First-principles data

DFT (PBEsol) gives ZnMo6Si (space group Pm-3, cubic) (remark: without LO-TO splitting) a top optical phonon of 320 cm-1.

DFT (r2SCAN) predicts that MnSbO2I (space group P2_1/m, monoclinic) (at the lattice parameters of CdSbO2I) has a net moment of 1.00 μB/atom.

hybrid DFT (HSE06) predicts that YLaMg4 (space group F-43m, cubic) ((110) biaxial strain, ε = -3%) has a calculated band gap of 0.00 eV.

DFT (r2SCAN) gives Cu2TlCsBr2Cl2 (space group C2, monoclinic) a mean distance from Cl to its nearest neighbour of 2.124 Å and a mean distance from Br to its nearest neighbour of 2.254 Å.

DFT (r2SCAN) gives wurtzite CdSe (space group P63mc) (-2% biaxial strain in the (10-10) plane) a calculated smallest direct gap of 1.097 eV. As measured, unstrained CdSe (hexagonal, P63mc) has a band gap of 1.74 eV.

DFT-LDA predicts that Nb4C2PS (space group P-6m2, hexagonal) has a density of states within about 0.2 eV of the Fermi level of 0.413 states/eV per atom.

DFT (r2SCAN) predicts that Hf2LaNaO6 (space group R3, rhombohedral) has a volume of 13.3 Å³/atom.

WC gives ZnScMg2 (space group P4mm, tetragonal) (remark: doubtful: it includes the strain energy of another functional's geometry) an energy of formation of -0.14 eV/atom.

DFT-LDA gives TiLi2I6 (space group R-3, rhombohedral) an energy of formation of -1.45 eV/atom.

hybrid DFT (HSE06) gives Cu2RuSc3 (space group P4/mmm, tetragonal) a calculated band gap of 0.00 eV.

HSEsol+SOC predicts that Zn2CuNiAg2Ti2 (space group P-4m2, tetragonal) has a density of states within about 0.2 eV of the Fermi level of 0.492 states/eV per atom.

DFT (PBEsol) gives TiMoSi2 (space group Pmm2) a volume of 14.3 Å³/atom.